First-principles data

formula, symmetry, functional, volume [Å³ per atom]
LiTaRuSi, F-43m, PET-MAD-S 1.6+D3(BJ) (machine-learned potential), 13.4